First-principles data

* Li<sub>2</sub>Sr<sub>2</sub>Te<sub>5</sub>Th (C2/m, No. 12): SevenNet-l3i5 (machine-learned potential) polycrystalline shear modulus in the Voigt-Reuss-Hill approximation 12.79 GPa, Hill Young's modulus E<sub>H</sub> 33.46 GPa, Poisson's ratio from the Hill-averaged bulk and shear moduli 0.308, isotropic aggregate V<sub>P</sub> 2.925 km s⁻¹, polycrystalline shear wave velocity 1.540 km s⁻¹, elastic Debye temperature θ<sub>D</sub> 160.5 K
* TaZr (P4/nmm, No. 129): EAM (force field) polycrystalline shear modulus in the Voigt-Reuss-Hill approximation 50.12 GPa, Hill Young's modulus E<sub>H</sub> 135.3 GPa, C11 202.0 GPa, C12 133.7 GPa, C13 130.4 GPa, C33 167.5 GPa
* SrCaMgBiSb (Cmc21): GGA-PBEsol polycrystalline shear modulus in the Voigt-Reuss-Hill approximation 23.96 GPa, Hill Young's modulus E<sub>H</sub> 58.69 GPa, Poisson's ratio from the Hill-averaged bulk and shear moduli 0.225, isotropic aggregate V<sub>P</sub> 3.622 km s⁻¹, polycrystalline shear wave velocity 2.158 km s⁻¹
* FeGaSi (F-43m): PET-OMat-S (machine-learned potential) polycrystalline shear modulus in the Voigt-Reuss-Hill approximation 36.94 GPa, Hill Young's modulus E<sub>H</sub> 101.1 GPa, C11 166.4 GPa, C12 108.4 GPa, C44 43.43 GPa, Poisson's ratio from the Hill-averaged bulk and shear moduli 0.368
* Co<sub>2</sub>Ge<sub>2</sub>Si (P-3m1, No. 164): SevenNet-l3i5 (machine-learned potential) polycrystalline shear modulus in the Voigt-Reuss-Hill approximation 35.11 GPa, Hill Young's modulus E<sub>H</sub> 97.29 GPa, C11 202.1 GPa, C12 126.7 GPa, C13 107.8 GPa, C33 188.2 GPa
* SnHfSi2O8 (C2/m): PET-OMAD-S (machine-learned potential) polycrystalline shear modulus in the Voigt-Reuss-Hill approximation 130.2 GPa, Hill Young's modulus E<sub>H</sub> 331.5 GPa, Poisson's ratio from the Hill-averaged bulk and shear moduli 0.273, isotropic aggregate V<sub>P</sub> 7.921 km s⁻¹, polycrystalline shear wave velocity 4.425 km s⁻¹, elastic Debye temperature θ<sub>D</sub> 680.4 K
* lanthanum scandium oxide (P-6m2, No. 187): PET-MAD-S 1.6 (machine-learned potential) polycrystalline shear modulus in the Voigt-Reuss-Hill approximation 39.53 GPa, Hill Young's modulus E<sub>H</sub> 106.4 GPa, C11 162.1 GPa, C12 101.0 GPa, C13 45.36 GPa, C33 351.0 GPa
* AgBaP<sub>3</sub>Si<sub>2</sub> (P2<sub>1</sub>/m, No. 11): MACE-MPA-0 (machine-learned potential) polycrystalline shear modulus in the Voigt-Reuss-Hill approximation 15.14 GPa, Hill Young's modulus E<sub>H</sub> 39.73 GPa, Poisson's ratio from the Hill-averaged bulk and shear moduli 0.312, isotropic aggregate V<sub>P</sub> 3.730 km s⁻¹, polycrystalline shear wave velocity 1.951 km s⁻¹, elastic Debye temperature θ<sub>D</sub> 226.8 K